First-principles data

According to r2SCAN+rVV10, HfO₂:Lu (6.25 cat%) in the monoclinic P21/c phase with compensating V_O on 1.56% of sites (0% biaxial strain relative to the polar phase's (001) plane, lowest-energy orientation for this phase, one Hf₃₀Lu₂O₆₃ SQS cell) has a mean Born effective charge of Lu of 3.79 e, a mean Born effective charge of Hf of 5.11 e and a mean Born effective charge of O of -2.55 e.

According to LAK on r2SCAN geometries, an O atom (bonded to 2 In and 1 Ga at 1.81 to 2.13 Å) (the lower in coupling of 2 such) in amorphous In-Ga-Zn-O (In:Ga:Zn = 2:2:1) (no defects, quench #3) (remark: such values missed their lab check; a learned potential made the glass) has a quadrupole coupling C_Q of ¹⁷O of 4.38 MHz.

According to DFT-r2SCAN, self-trapped holes (a peroxide at charge +2) in amorphous InGaZnO4 (cooled at 3 K/ps) (on atoms within a few Å of an O site at the top of the valence band, originally bonded to Zn at 1.89 Å, Zn at 1.94 Å, Zn at 1.99 Å, Zn at 2.10 Å) (remark: a learned potential made the glass; not checked against measurements, and a related check on crystals missed; a single hole may be bound too weakly; one site in one model; a lower form of another sort isn't counted) has a transition level below conduction band (+2/+1) of 0.70 eV and a transition level above valence band (+2/+1) of 0.64 eV.

According to DFT-PBEsol, Pd₈In₂Se [#123] (r²SCAN geometry) has a mean Fermi velocity of 4.75 ×10⁵ m/s.